DFT results

FeCoAl$_2$(110) surface [Fm-3m], 4.0 Å thick film; DFT (PBEsol); work function 4.55 eV
ScAgSe$_2$(001) surface [P2$_1$2$_1$2$_1$], 6.5 Å thick film; DFT (r2SCAN); calculated smallest direct gap 2.212 eV
Ag$_2$CuAl$_2$ [R-3m], neutral Al vacancy, 35-site supercell, all Δμ = 0 relative to the elemental phases; hybrid DFT (HSE06) (remark: doubtful: it includes the strain energy of another functional's geometry); formation energy 0.86 eV
SnSiGe$_2$ [P-4m2], substitutional Bi on the Ge site (next to 4 Si), 1 in every 16 substituted; PET-OMat-S (machine-learned potential); substitution energy 0.95 eV
MgZnGe$_3$O$_8$ [Cm], neutral Ge vacancy (site 1 of 2), 26-site supercell, all Δμ = 0 relative to the elemental phases; r2SCAN+rVV10; formation energy 10.52 eV
Pt5PdCu4 [P4/mmm], (110) surface, 7.7 Å film; MACE-MPA-0 (machine-learned potential); surface energy 1.75 J/m2
DySI [Pmmn]; r2SCAN+D3(BJ) (remark: not the ground state); largest spin moment on one atom 4.818 μB
Bi3Se3O [P63/m], Cl substituting for O, 1 in 4; hybrid DFT (HSE06) (remark: doubtful); substitution energy 1.31 eV